First-principles data

PBEsol on r²SCAN geometries run on WN (space group Pm-3m), interstitial Be (Be_i) diffusion (remark: not checked against measurements) finished: barrier to long-range 3D migration = 6.00 eV, highest saddle-point energy along the Be diffusion path relative to bulk Be = 5.00 eV
RPBE on rescaled PBEsol geometries run on NiAl (space group Pm-3m), kink in the [1-11]-oriented step on the (110) surface, unreconstructed, from the vicinal (6 5 -2) and (10 7 -2) surfaces with kinks 8.3 and 11.6 Å apart and terraces 7.7 and 8.5 Å wide, mean of its four sorts of kink (remark: the same calculation in r2SCAN+rVV10 missed its lab check; not converged with the slab's thickness or the k-mesh; negative in at least one functional, perhaps from numerical error or the kinks' interaction) finished: kink energy = 255 meV
r²SCAN+rVV10 run on bare (100) surface of TiN, band of the antisymmetric Si-C stretch of CH3 bonded to Si (mixed with the rock of CH3 bonded to Si; N-Si stretch of Si bonded to three C and N; the higher in wavenumber of 2 such; one mode per cell) at the reacting site after the step SiMe3Cl → SiMe3* + Cl*, 1.2 nm² cell (remark: not checked against measurements; the product may have lower forms) finished: IR intensity per cell with the field normal to the surface = 6.0 km/mol
r²SCAN on HSE06 geometries run on monoclinic HfO2 (space group P21/c), La on Hf's site next to Ta on Hf's site, charge -1, spin 1/2, about C1 symmetry, nucleus: O with 1 Ta at 2.04 Å and 2 Hf at 2.08 to 2.13 Å, 2.04 Å from the atom with the most spin finished: site spin magnetisation (Voronoi-cell integration) = 0.034 electrons